Calculated properties

With DFT-r2SCAN, we obtain for Mg3Rh2Ga7 intermetallic (C2/c, monoclinic) a nearest neighbours (Rh–Ga) of 2.45 Å and a nearest neighbours (Mg–Rh) of 2.67 Å.
Calculations on the yttrium manganese cobalt carbide YMnCoC2 (I-4m2, tetragonal) with DFT-r2SCAN yield a volume of 11.4 Å³/atom.
With DFT-r2SCAN, we obtain for the barium indium oxide Ba2In2O5 (Pmm2, orthorhombic) a mean Bader basin volume (Ba) of 23.8 Å³, a mean Bader basin volume (In) of 13.9 Å³ and a mean Bader basin volume (O) of 14.8 Å³.
Calculations on the tin molybdenum sulfide SnMo6S8 (R-3, rhombohedral) with DFT-r2SCAN yield a states at Fermi level with spin-orbit coupling of 0.69 per eV per atom.
Calculations on Li6Au5Cd intermetallic (Immm, orthorhombic) with DFT-r2SCAN yield a states at the Fermi level per eV per atom of its element (Au 5d) of 0.041 and a states at the Fermi level per eV per atom of its element (Cd 4d) of 0.005.
Calculations on Ca2RhAl3 intermetallic (P63/mmc, hexagonal) with DFT-r2SCAN yield a unscreened plasma energy of free electrons of 3.68 eV, a least unscreened plasma energy over polarisations of 3.22 eV, a lowest plasmon of 13.63 eV, a plasmonic quality −ε1/ε2 at 633 nm of 0.07, a sunlight absorbed by an opaque piece of 43 % and a daylight through a 10 nm film of 25 %.
Calculations on NiRhSn4 intermetallic (P4/mmm, tetragonal) with DFT-r2SCAN yield a shear modulus of 39.5 GPa, a Young's modulus of 105 GPa, a Poisson ratio of 0.33, a density of 8.54 g/cm³, a hydrostatic bulk modulus of 103 GPa and a universal anisotropy index of 0.04.
Calculations on the cesium potassium technetium fluoride CsKTcF6 (P-31c, trigonal) with DFT-r2SCAN yield a distance to the next valence band of its spin of 0.00 eV and a distance to the valence top of the other spin of 2.74 eV.
Calculations on AgCu4F7 (Imm2) with r2SCAN+U yield a computed band gap of 0.84 eV.
With DFT-r2SCAN, we obtain for the calcium ruthenium phosphide Ca2Ru12P7 (P-6, hexagonal) a permittivity at 633 nm (ε1) of 3.8 and a permittivity at 633 nm (ε2) of 25.
Calculations on Ca3Rh2Sb3 (Cmcm) with DFT-r2SCAN yield a mean Bader basin volume (Ca) of 14.5 Å³, a mean Bader basin volume (Rh) of 25.7 Å³ and a mean Bader basin volume (Sb) of 32.0 Å³.
With DFT-r2SCAN, we obtain for the thallium actinium uranium oxide TlAcUO6 (P-31c, trigonal) a computed least direct gap with spin-orbit coupling of 1.92 eV.
Calculations on Sc4TiCo5 intermetallic (P4/mmm, tetragonal) with DFT-r2SCAN yield a reflectance (450 nm) of 52 %, a reflectance (550 nm) of 49 %, a reflectance (633 nm) of 46 % and a reflectance (650 nm) of 45 %.
Calculations on La3PdZn2 intermetallic (P4/mmm, tetragonal) with DFT-r2SCAN yield a width of hyperbolic range of 0.00 eV and a mean interband ε2 from 800 to 2500 nm of 37.
With DFT-r2SCAN, we obtain for the magnesium cobalt iron oxide Mg14CoFeO16 (Pmmm, orthorhombic) a Neel temperature of 113 K, a mean field temperature of 266 K, a Curie Weiss temperature of -242 K, a magnon bandwidth of 46 meV and a fastest magnon speed of 22 km/s.
With DFT-r2SCAN, we obtain for the europium ytterbium niobium oxide Eu2YbNbO6 (P21/c, monoclinic) a computed band gap of 0.07 eV.
Calculations on CsHgSiTe3 (C2/m, monoclinic) with r2SCAN+rVV10 yield a volume of 37.0 Å³/atom.
Calculations on the rubidium sodium selenide RbNaSe3 (Cmc21, orthorhombic) with r2SCAN+rVV10 yield a mean Bader basin volume (Rb) of 28.1 Å³, a mean Bader basin volume (Na) of 10.4 Å³ and a mean Bader basin volume (Se) of 35.9 Å³.
With DFT-r2SCAN, we obtain for AuAlS2 (C2) a volume of 22.5 Å³/atom.
Calculations on Ca3Pd2Ge4 (C2/m) with DFT-r2SCAN yield a states at the Fermi level per eV per atom of its element (Ca 3d) of 0.33, a states at the Fermi level per eV per atom of its element (Pd 4d) of 0.27, a states at the Fermi level per eV per atom of its element (Ge 4s) of 0.031 and a states at the Fermi level per eV per atom of its element (Ge 4p) of 0.47.
Calculations on the yttrium gallium germanide YGaGe (P3m1, trigonal) with DFT-r2SCAN yield a plasma frequency of 2.35 eV, a rms Fermi velocity of 5.91 ×10⁵ m/s, a resistivity times mean free path of 56.1 ×10⁻¹⁶ Ω m², a lowest plasma frequency of 2.08 eV, a highest plasma frequency of 2.47 eV and a resistivity times mean free path along best axis of 52.2 ×10⁻¹⁶ Ω m².
Calculations on MgIn intermetallic (R-3m, rhombohedral) with DFT-r2SCAN yield a mean Bader charge (Mg) of 1.40 e and a mean Bader charge (In) of -1.40 e.
Calculations on the yttrium platinum indium silicide Y2Pt3InSi4 (P-4m2, tetragonal) with DFT-r2SCAN yield an interband ε2 (3 eV) of 15 and an interband ε2 (5 eV) of 8.6.
Calculations on FePd4Au intermetallic (Pmmm, orthorhombic) with DFT-r2SCAN yield a sizes of spin moments (with spin-orbit coupling, Fe) of 3.51 μB and a net spin moment (with spin-orbit coupling) of 4.24 μB per formula unit.
Calculations on SrCrSn(PO4)3 (R-3, rhombohedral) with r2SCAN+U yield a hole mass (in the ab plane) of 39 m_e.
With DFT-r2SCAN, we obtain for Y3AsSe2 (P-3m1, trigonal) a states at the Fermi level of 0.40 per eV per atom.
With DFT-r2SCAN, we obtain for U2NpHfN4 (P2/m) a states at Fermi level with spin-orbit coupling of 0.67 per eV per atom.
Calculations on CsCo2Cl6 (C2/m) with r2SCAN+U+rVV10 yield a field gradient Vzz (Cs) of -4.16 ×10²¹ V/m², a field gradient's asymmetry (Cs) of 0.89, a quadrupole coupling size (Cs) of 0.345 MHz, a highest NQR line (Cs) of 0.068 MHz, a field gradient Vzz (Co) of 9.07 ×10²¹ V/m² and a field gradient's asymmetry (Co) of 0.05.
With r2SCAN+rVV10, we obtain for the lithium lead bromide Li2Pb3Br8 (C2/m, monoclinic) a nearest neighbours (Li–Br) of 2.52 Å and a nearest neighbours (Pb–Br) of 2.97 Å.
With DFT-r2SCAN, we obtain for Mn5PdPt6 intermetallic (Immm, orthorhombic) a states at the Fermi level per eV per atom of its element (Mn 3d) of 0.19, a states at the Fermi level per eV per atom of its element (Pd 4d) of 0.60 and a states at the Fermi level per eV per atom of its element (Pt 5d) of 0.31.
With DFT-r2SCAN, we obtain for VPd6Sb (P4/mmm) a magnetic moment of 0.00 μB/atom.
With DFT-r2SCAN, we obtain for the yttrium nickel copper germanide Y2Ni3CuGe4 (P-4m2, tetragonal) an electrons per atom (filled shells, Ge 4s) of 1.4, a band centre from the Fermi level (filled shells, Ge 4s) of -9.24 eV, an electrons per atom (filled shells, Ge 4p) of 3.1 and a band centre from the Fermi level (filled shells, Ge 4p) of -3.56 eV.